First-principles data

- bare Ru(0001) surface, HfCl4 adsorbed on a full inhibitor layer of acetylacetone (enol) (bound by Hacac → C5H7O2* + ½ H2; 2.5 per nm²), 1.57 nm² surface unit cell: r2SCAN+rVV10 (remark: not checked against measurements) molecular adsorption energy (negative if bound) -1.33 eV
- a-InGaZnO4 (cooling rate 270 K/ps), Ga atom (bonded to 4 O; 3.87 Å from the defect) at interstitial H (charge +1; as a hydroxyl; nearest metals Ga at 2.3 Å, Ga at 2.7 Å, Zn at 2.7 Å, In at 2.8 Å and Zn at 3.0 Å): LAK on r2SCAN geometries (remark: such values missed their lab check; a learned potential made the glass) quadrupole coupling C_Q of ⁷¹Ga -13.6 MHz
- atomistic model 3 of SiO2 on the (001) surface of silicon, Si atom (bonded to 1 O at 1.61 Å, 1 F at 1.62 Å and 2 Si at 2.30 to 2.31 Å; bonded to the added F; 2.6 Å into the Si from the interface) at a regular Si-Si bond with added 2 F (charge 0; 0.6 Å into the Si from the interface) in a stack: HSE06 ΔSCF (remark: atoms' shifts narrowly missed their lab check; one small model of the interface; atoms move off their sites; the frozen core made Si's shifts 12% too large in test molecules) core-level Si 2p binding-energy shift (relative to the same atom without the defect) 1.23 eV
- otherwise H-covered Si(001)-2×1, reaction F* + H* → HF(g) (recombinative desorption) at the two atoms of one dimer (Si-F and Si-H), 2.36 nm² cell: r2SCAN+rVV10 (remark: not checked against measurements) reaction energy (to the separated products) 3.26 eV, reaction energy (to the adsorbed products, before desorption) 2.95 eV, desorption energy of the gaseous product 0.31 eV
- alpha-Al2O3 (No. 167), Cl_i center, ground-state configuration along the migration path: GGA-PBEsol (remark: a rival form or path lies close; not checked against measurements) relaxation volume (charge +1, Fermi level at the valence band top) 21.2 Å³, relaxation volume (charge +1, Fermi level at the conduction band bottom) 29.4 Å³
- gas-phase electron–CoOF2 collision process yielding the CoOF⁺ fragment ion, a neutral F atom and 2 free electrons: ωB97M-V//ωB97X-D3(BJ) (remark: not checked against measurements; unsure, as CCSD(T) disagrees; a ground state's spin is unsure; spin-contaminated) thermochemical threshold energy at 0 K 13.96 eV
- an isolated pair of neutral Tc and Tl atoms, lowest electronic state found, positive if the Tl end is positive: scalar-relativistic r2SCAN dipole moment (1.5 Å apart) -1.66 D, dipole moment (1.6 Å apart) -1.59 D, dipole moment (1.8 Å apart) -0.39 D, dipole moment (2 Å apart) -0.33 D, dipole moment (2.2 Å apart) -0.25 D, dipole moment (2.4 Å apart) -0.17 D
- Cl-doped Σ3 (112)[1-10] symmetric tilt grain boundary of fcc Rh, preferred segregation site, areal solute density 1/0.71 nm⁻²: r2SCAN meta-GGA shortest Cl-Rh distance from the solute 2.34 Å, Bader charge of the Cl solute -0.39 e, Voronoi volume of the Cl solute 15.7 Å³
- low quartz (SiO2), (F_O–P_Si) defect complex, charge -1, spin 1/2, about C1 symmetry, nucleus: Si with 4 O at 1.59 to 1.63 Å, 4.38 Å from the atom with the most spin: r2SCAN on HSE06 geometries (remark: this charge is never the stable one) net spin on the atom (in its Voronoi cell) 0.007 electrons
- SiHCl2(ads) → SiCl2(ads) + H(ads) on tetragonal MoSi2(110) (Mo/Si termination): RPBE//rev-vdW-DF2 (remark: not checked against measurements) reaction energy (each species adsorbed separately) -0.07 eV
- C (No. 227), [210] tensile deformation with full transverse and shear relaxation: r2SCAN meta-GGA (remark: past the first instability in r2SCAN) transverse strain (perpendicular to the load and to [001], at 20% tensile strain) -0.2 %, transverse strain (perpendicular to the load and to [001], at 22.5% tensile strain) -0.1 %, transverse strain (perpendicular to the load and to [001], at 25% tensile strain) -0.1 %, transverse strain (perpendicular to the load and to [001], at 27.5% tensile strain) -0.1 %, transverse strain (perpendicular to the load and to [001], at 30% tensile strain) -0.1 %
- Ce:ZrO2 (monoclinic P21/c, 12.5% cation substitution, dopants clustered on adjacent sites), relaxed lattice, Zr28Ce4O64 simulation cell: r2SCAN+rVV10 mean Born effective charge of Ce 5.55 e, mean Born effective charge of Zr 5.36 e, mean Born effective charge of O -2.69 e
- the reaction CCCC* → CCC* + C* on Si-terminated NiSi2(111): harmonic transition-state theory on optB88-vdW//rev-vdW-DF2 (remark: the same calculation in rev-vdW-DF2 missed its lab check on barriers; a much lower path may exist) log10 of the backward rate constant in s⁻¹ (300 °C, per site at unit coverages) 3.7
- (0001) surface of β-Si3N4 with NH2 and NH coverages of 6.0 and 6.0 nm⁻², C atom (in C5HF6O2, which has no bond to the surface; bonded to O and 2 C; one of 2 alike) of reacted hexafluoroacetylacetone (enol) (split into C5HF6O2 (with no bond to the surface) and H (on N)), 0.67 nm⁻² coverage: r2SCAN on r2SCAN+rVV10 geometries (remark: other products may be lower) Bader charge of C (ground state) 0.91 e
- P6_3mc GaN with a substitutional O_N concentration of 6.1×10²⁰ cm⁻³ (1.39% of N sites), neutral dopants in a periodic supercell, undoped r2SCAN lattice parameters, without SOC: r2SCAN meta-GGA (remark: not checked against measurements) band velocity relative to the undoped band's (corrected for the array's band folding, at the Fermi surface) 0.98, spectral weight kept by the unfolded band (at the Fermi surface) 92 %, share of the band on O (at the Fermi surface) 2.1 %, share of the band on the replaced atom before doping (at the Fermi surface) 0.9 %
- gaseous ethylbenzene (PhEt), C atom (bonded to H and 2 C; the 2nd highest in binding energy of 3 such), isolated molecular species: r2SCAN ΔSCF on r2SCAN+rVV10 geometries core-level C 1s binding energy (from the vacuum level, calibrated to one measured line) 290.02 eV, core-level C 1s binding-energy shift (relative to C bonded to 4 H in gaseous CH4) -0.82 eV, initial-state part of the C 1s shift (relative to C bonded to 4 H in gaseous CH4) 0.60 eV, final-state (screening) part of the C 1s shift (relative to C bonded to 4 H in gaseous CH4) -1.42 eV
- wurtzite GaN (P63mc), P on N's site next to interstitial Ga, charge +1: r2SCAN meta-GGA (remark: such values missed their lab check) initial-state N 1s binding-energy shift from the perfect crystal (one atom 2.5 Å from the defect's centre, the lower in value of 2 sorts there) -0.10 eV, initial-state N 1s binding-energy shift from the perfect crystal (one atom 2.5 Å from the defect's centre, the higher in value of 2 sorts there) 1.02 eV, initial-state N 1s binding-energy shift from the perfect crystal (one atom 2.9 Å from the defect's centre) 0.09 eV, initial-state N 1s binding-energy shift from the perfect crystal (one atom 3.0 Å from the defect's centre) 0.43 eV, initial-state N 1s binding-energy shift from the perfect crystal (one atom 3.2 Å from the defect's centre) 0.53 eV, initial-state N 1s binding-energy shift from the perfect crystal (one atom 3.7 Å from the defect's centre) 0.04 eV
- the gas-phase dissociative ionization e⁻ + CH2OH → CH2⁺ + OH + 2 e⁻, parent molecule: hydroxymethyl radical: ωB97M-V//ωB97X-D3(BJ) (remark: not checked against measurements) thermochemical threshold energy at 0 K 14.84 eV
- Al2Sc (No. 227), vacancy-mediated Al self-diffusion jump, jump distance 2.67 Å, fractional displacement (0, 0.25, 0.25): GGA-PBEsol (remark: not checked against measurements) energy barrier 0.47 eV
- a free-standing (100) film of 6 cation layers cut from polar orthorhombic (Pca21) ZrO2, polar axis c, 1×2 cell, bare, doped with 1 Si for Zr per 51 Å² cell, dopants in the second cation layer: PBEsol on r2SCAN+rVV10 geometries (remark: the same calculation in r2SCAN+rVV10 missed its lab check; includes the doped film's leaving its phase; includes the doped film's leaving its phase with the dopants in the middle) segregation energy from the film's middle (negative if favorable) 0.007 eV per Si
- Ba2HfO4 (No. 139): DFT-LDA static dielectric constant (at 0 K) 34
- 3-layer stack of H-MoTe2 in AbA CaC AcA stacking, stacking written from the bottom layer up, anion sites capitalized: HSE06 on r2SCAN+rVV10 geometries (remark: not checked against measurements) valence band maximum relative to the vacuum above (at K) -5.154 eV, share of the valence band maximum on layer 1 from the bottom 99 %, share of the valence band maximum on layer 2 from the bottom 1 %, share of the valence band maximum on layer 3 from the bottom 0.00 %, conduction band minimum relative to the vacuum above (at 0.60 of the way from Γ to K) -3.763 eV, share of the conduction band minimum on layer 1 from the bottom 15 %
- gas-phase reaction SiMe3(NC4H8) + HF → SiMe3F + pyrrolidine, NC4H8: pyrrolidino: ωB97M(2)//PBE0-D3(BJ) (remark: not checked against measurements; the barrier from the reactants' complex may be much higher) activation enthalpy at 298 K (one step, from separated reactants) 9.5 kJ/mol
- gaseous TiH2, name: titanium dihydride: binary-encounter-Bethe (BEB) theory on Hartree-Fock orbitals with an ωB97M-V threshold (remark: not checked against measurements; Hartree-Fock's electronic state may differ from DFT's) total electron-impact ionization cross section at 50 eV 5.43 Å², total electron-impact ionization cross section at 70 eV 5.43 Å², total electron-impact ionization cross section at 100 eV 5.11 Å², total electron-impact ionization cross section at 200 eV 3.95 Å², total electron-impact ionization cross section at 500 eV 2.31 Å², total electron-impact ionization cross section at 1000 eV 1.40 Å²
- the gas-phase reaction Al(CH3CH(CH2)CH3)2(N(CH3)2) → Al(CH3CH(CH2)CH3)(N(CH3)2)(CH3) + CH3CHCH2: PBE0-D3(BJ) (remark: not checked against measurements) reaction enthalpy at 298 K 88.8 kJ/mol, reaction entropy at 298 K and 1 bar 194 J/(mol K)
- HfO2 in the monoclinic P21/c phase, Sc substituting on 3.12% of cation sites and F on 1.56% of anion sites, σ = 0, single SQS configuration, Hf31ScO63F: r2SCAN+rVV10 (remark: not checked against measurements) Hill bulk modulus 194 GPa, Hill shear modulus 103 GPa
- F⁻ attack on a Ge(SiH3)(OH)2-SiH3 cluster representing SiGe with Ge–Si bond rupture in aqueous medium, explicit solvation by 3 further H2O, 1 mol dm⁻³ etchant, by an associative mechanism: ωB97M-V/SMD//B3LYP-D4 (remark: this method missed its lab check; ωB97M-V's barriers for Ge and SiGe are far above those from measured etch rates) gas-phase electronic part of the Gibbs energy barrier at 25 °C -36.1 kJ/mol, continuum solvation part of the Gibbs energy barrier at 25 °C 107.0 kJ/mol, zero-point part of the Gibbs energy barrier at 25 °C -4.1 kJ/mol, thermal enthalpy part of the Gibbs energy barrier at 25 °C -3.1 kJ/mol, entropic (-TΔS) part of the Gibbs energy barrier at 25 °C 60.8 kJ/mol
- the gas-phase ion-pair formation e⁻ + PtMe(cod) → PtMe⁻ + cod⁺ + e⁻, cod: 1,5-cyclooctadiene: B2GP-PLYP-D3(BJ)//ωB97X-D3(BJ) (remark: not checked against measurements) thermochemical threshold energy at 0 K 9.32 eV
- the transition state of the gas-phase insertion SiH2I2 + SiCl2 → SiHCl2SiHI2, singlet path: ωB97X-D3(BJ) Si-H distance (breaking bond) 1.69 Å, Si-H Mayer bond order (breaking bond) 0.44, Si-Si distance (forming bond) 2.31 Å, Si-Si Mayer bond order (forming bond) 0.88, Si-H distance (forming bond) 1.74 Å, Si-H Mayer bond order (forming bond) 0.48
- p(2×1)-O/Mo(110) (0.5 ML, threefold hollow), C atom (bonded to H, 2 C and Ru; one of 4 alike) of intact adsorbed tricarbonyl(1,3-cyclohexadiene)ruthenium, 0.89 nm⁻² coverage: r2SCAN+rVV10 (remark: at best metastable, as a reacted form is lower) bond length C-H 1.08 Å, shortest bond length C-C 1.41 Å, longest bond length C-C 1.43 Å, bond length C-Ru 2.20 Å, height above the adsorbate-free surface's top heavy atom 2.8 Å
- amorphous phase of In-Ga-Zn-O with 2:3:1 cation stoichiometry, Ga atom (bonded to 4 O; to 5 O without the defect; 2.49 Å from the defect) at an O vacancy (charge 0; the missing O was bonded to 1 In and 2 Ga; nearest metals In at 1.4 Å, Ga at 2.0 Å, Ga at 2.5 Å, Zn at 3.5 Å and Ga at 3.5 Å): HSE06 on r2SCAN geometries (remark: such values missed their lab check; a learned potential made the glass) quadrupole coupling C_Q of ⁷¹Ga -13.4 MHz
- monoclinic HfO2, S_O center, mean over directions, uncharged defect, S relaxed away from the 3-coordinated O lattice site: PBEsol (partly with r2SCAN force constants) + T-matrix and Boltzmann transport (remark: the same calculation in r2SCAN missed its lab check; the host's anharmonic force constants fit less well than usual) threshold defect concentration (lowering the lattice thermal conductivity at 300 K by 10%) 6.2e+19 cm⁻³